Computed values

Formula & Symmetry & Case & Method & Remark & Result & experimental value \\
\hline
BiSb5Se2Te7 & P3m1 & As dopant on a Se site (3-fold site), sublattice concentration 1/6 & optB88-vdW & doubtful: it includes the strain energy of another functional's geometry & substitutional energy 0.87 eV & - \\
Fe3As & P63/mmc & (10-10) facet, film thickness 8.7 Å & HSE06 & - & calculated band gap 0.00 eV & - \\
Co5Fe2Ge & Pbam & - & MACE-MPA-0 (machine-learned potential) & - & bulk elastic modulus 189 GPa & - \\
GaZnPdRh & F-43m & (110) facet, film thickness 8.5 Å & vdW-DF3-opt1 & - & work function Φ 5.08 eV & - \\
PdPtFeV & I-4m2 & (100) facet, film thickness 7.5 Å & PBEsol & doubtful & N(E) within ~0.2 eV of EF 0.972 states/eV per atom; spin polarisation of the electronic states near the Fermi level -59.63 %; largest single-site spin moment (m_max) 2.750 μB & - \\
rhombohedral Po & - & (10-10) facet, film thickness 6.9 Å & r2SCAN & - & N(E) within ~0.2 eV of EF 0.419 states/eV per atom & - \\
Ta2V3Sn & P63/mmc & Ga substituting for Sn, 25% Ga & MS-PBEl & - & N(E) within ~0.4 eV of EF 1.107 states/eV per atom & - \\
Ag2GeO3 & Cmc21 & (100) facet, film thickness 14.5 Å & PBEsol & - & ionization potential 5.60 eV & - \\
Pt5Cu7 & P3m1 & Ga substituting for Pt (site 2 of 5), 20% Ga & HSE12s & - & N(E) within ~0.4 eV of EF 0.309 states/eV per atom & - \\
NiNa2KO2 & I4/mmm & neutral Na vacancy, 30-atom supercell, referenced to the pure elements & PBEsol & - & defect formation energy 1.13 eV & - \\
Cu2Ge3O8 & C2/m & (100) surface, 4.8 Å film & HSE06 & not the ground state & ionization potential 7.43 eV & - \\
FeLiSi2O6 & C2/c & (001) facet, film thickness 9.9 Å & r²SCAN+rVV10 & not the ground state & γ_surf 1.56 J/m2 & - \\
Au3RbSi & R3 & As dopant on a Si site, sublattice concentration 1/7 & r2SCAN & - & calculated largest energy gap near the Fermi level 0.322 eV; calculated occupied-unoccupied gap 0.000 eV & - \\
Al2Ir6B & Fm-3m & (111) facet, film thickness 18.1 Å & r2SCAN & - & N(E) within ~0.2 eV of EF 0.583 states/eV per atom & - \\
columbite-type SnO2 & - & Lu dopant on a Sn site, sublattice concentration 1/8 & r2SCAN & - & substitutional energy -2.63 eV & - \\
HgCu2SiSe4 & I-42m & neutral Si antisite on the Cu site, 32-atom supercell, referenced to the pure elements & HSE06 & doubtful: it includes the strain energy of another functional's geometry & defect formation energy 3.19 eV & - \\
In3SbSe2 & I4/mmm & neutral In-on-Se antisite, 30-atom cell, from the pure elements & HSE06 & doubtful: it includes the strain energy of another functional's geometry & defect formation energy 1.31 eV & - \\
Al4RhLa2Ge2 & I4/mmm & - & PET-OMAD-S (machine-learned potential) & - & bulk elastic modulus 82 GPa & - \\
PbZr2Sr2BaO9 & P3m1 & - & PBEsol & - & hole eff. mass (directional harmonic avg.) 1.312 m_e & - \\
Ga4As3Sb & Pmm2 & neutral Ga vacancy (next to 4 As), 32-atom cell, from the pure elements & r2SCAN & - & defect formation energy 3.55 eV & - \\
trirutile-type Bi2MgO6 & - & - & HSEsol & - & calculated largest energy gap near the Fermi level 1.323 eV; calculated occupied-unoccupied gap 1.323 eV & optical gap 1.61 eV (diffuse reflectance) \\
Na4Ba4Se3SF4 & I4mm & - & r2SCAN & - & average volume per atom 23.8 Å³/atom & - \\
Ca3Ni4In4 & - & (001) film, about 8 Å thick (on the ordered crystal's own axes), with Zn for the outermost In & r2SCAN & - & work function Φ 3.93 eV & - \\
Ta2W4Mo & Cm & (010) surface, 4.5 Å film & PBEsol & - & calculated band gap 0.00 eV & - \\
Au5Cu & P2/m & - & r2SCAN & - & N(E) within ~0.4 eV of EF 0.281 states/eV per atom & - \\
AlInSe3 & R3m & 2D form, 1L & r²SCAN+D3(BJ) & - & effective mass of electrons 0.19 m_e & - \\
Ge4Si11C & Cm & neutral Si vacancy (site 3 of 11), 32 atoms per supercell & r2SCAN & - & N(E) within ~0.4 eV of EF 0.144 states/eV per atom & - \\
Al4InP2As3 & Cm & (010) facet, film thickness 4.0 Å & r2SCAN & - & calculated direct band gap 2.511 eV & - \\
Cu3NiPt2 & I41/amd & - & EAM (force field) & - & GH 53.43 GPa; polycrystalline Young's modulus (Hill) 145.7 GPa; elastic tensor component C11 211.1 GPa; elastic tensor component C12 153.7 GPa; elastic tensor component C13 161.2 GPa; elastic tensor component C33 224.1 GPa & - \\
Si2C & I-4m2 & Bi dopant on a Si site (next to 4 C), sublattice concentration 1/20 & GFN1-xTB (tight binding) & - & N(E) within ~0.4 eV of EF 0.170 states/eV per atom & - \\
VS & Pnma & - & LDA & - & R(589 nm) 51.34 %; optical constant n at 589 nm 3.137; extinction coefficient at 589 nm 2.945; optical constant n at 193 nm 2.327; extinction coefficient at 193 nm 2.147 & - \\
Ga3MnY2 & P63/mmc & - & HSE06 & - & calculated band gap 0.00 eV & - \\